Calculated properties

- silicon [Fd-3m, no. 227], ordered alloy formed by replacing 1 out of every 16 Si atoms with N, Si15N (R3m), uncharged cell, stretched in the [111] direction with all other strains free to relax: r2SCAN (remark: run without spin, though a magnetic state lies lower at the highest stress; the cell distorts with no load, and only one orientation of that was followed) true tensile stress (at 15% tensile strain) 17.2 GPa, true tensile stress (at 17.5% tensile strain) 17.7 GPa, true tensile stress (at 20% tensile strain) 17.2 GPa
- titanium monosilicide [Pnma, no. 62], substitutional tantalum on the titanium site: PBEsol on r²SCAN geometries (remark: not checked against measurements) solution energy (against bulk Ta and bulk Ti) 0.51 eV